According to DFT (LDA), hexagonal AlBP2 (P-6m2, No. 187) has a volume of 19.9 Å³/atom.

According to DFT-PBE, trigonal Zn3S2Se (P3m1, No. 156) has a volume of 21.3 Å³/atom.

According to revPBE, ZrSi2 (Cmcm) has a density of states within about 0.2 eV of the Fermi level of 0.219 states/eV per atom.

According to HSEsol, Ba2ZrTiO6 (P4mm) (-1% biaxial strain in the (110) plane) has a calculated smallest direct gap of 3.990 eV.

At the DFT (LDA) level, NaTl-type LiCd (Fd-3m, No. 227) shows a lowest optical phonon at the zone centre (negative if imaginary) of 139.8 cm⁻¹.

According to DFT-r2SCAN, ZrSi5N8 (R-3m) has a formation energy of -0.97 eV/atom.

According to PET-OMAD-S (machine-learned potential), B2 PdAl (Pm-3m) (at 10 GPa) (remark: without LO-TO splitting) has a highest zone-center phonon frequency of 273 cm-1.

According to r2SCAN+D3(BJ), AlN (+1.5% biaxial (0001) strain at constant perpendicular cell length) has a lowest optical phonon at the zone centre (negative if imaginary) of 252.7 cm⁻¹, a mean electronic relative permittivity of 4.234, a long-wavelength refractive index (mean over directions) of 2.058 and a birefringence (extraordinary less ordinary index) of 0.041. Experimentally, unstrained AlN (P63mc) has an electronic permittivity of 4.6 and a refractive index of 2.1 (infrared).

According to r2SCAN+D3(BJ), trigonal MgZnPI (P3m1, No. 156) has a calculated band gap of 1.32 eV.

At the PBE+U level, cubic GdRhAg12 (Fm-3c, No. 226) shows a lattice constant a of 13.01 Å.

At the DFT (LDA) level, TlSe-type InGaSe2 (under biaxial strain of -4.5% in the (100) plane) shows a calculated band gap of 0.00 eV.

According to SevenNet-l3i5 (machine-learned potential), rhombohedral Al2S3 (R-3c, No. 167) (+3% biaxial (0001) strain at constant perpendicular cell length) has an energy relative to the unstrained cell of 21.56 meV/atom and a mean in-plane stress, positive in tension of 6.114 GPa.